First-principles data

Formula	Symmetry	Functional	Remark	Result
WSSe/PtSe2 bilayer	-	r²SCAN+rVV10 with HSE06 band edges	-	conduction-band edge of WSSe above that of PtSe2 0.725 eV
Mg4Te3Se	P-4m2	r²SCAN+rVV10	-	computed bandgap 2.8 eV
Cu (001)–Si-terminated La2SiO5 (010) interface	-	r²SCAN+rVV10	this method failed a lab check: a work of adhesion's change between two substrates	ideal work of separation 0.850 J/m²; Wad (capped at 2γ_metal) 0.852 J/m²; equilibrium wetting angle θeq 125 °
a-HfO2/W3Nb interface	-	r²SCAN with HSE06 band edges	a learned potential made the glass; doubtful	hole Schottky barrier 4.09 eV